LAK ΔSCF on r2SCAN geometries run on a-InGaZnO4 obtained at a quenching rate of 3 K ps⁻¹, metal atom (of those within 4 Å) whose 1s level changes most at an O vacancy (charge +2) (remark: not checked against measurements; a learned potential made the glass; without the cell's charged background, about 0.2 eV higher per unit of positive charge; some sites include a lasting rearrangement of the glass) finished: mean In 3d core-level binding-energy shift over 11 In sites (relative to the In mean in the defect-free film) = 0.31 eV, lowest shift in In 3d core-electron binding energy (ΔCEBE) among 11 indium sites, measured from the indium mean in the defect-free film = -0.01 eV, In 3d core-level binding energy shift relative to the In average in the defect-free film (maximum over 11 sites where the atom is In) = 0.96 eV, In 3d ⟨ΔEb⟩ over the 3 sites with bonds to 4 O (zero at the mean In binding energy of the film without defects) = 0.50 eV, In 3d ⟨ΔEb⟩ over the 6 sites with bonds to 5 O (zero at the mean In binding energy of the film without defects) = 0.21 eV, mean Zn 2p core-level binding-energy shift over 11 Zn sites (relative to the Zn mean in the defect-free film) = 0.74 eV